r2SCAN gives AgRhIO6 [P-31c] a dNN(I–O) of 1.92 Å, a dNN(Rh–O) of 1.99 Å and a dNN(Ag–O) of 2.36 Å.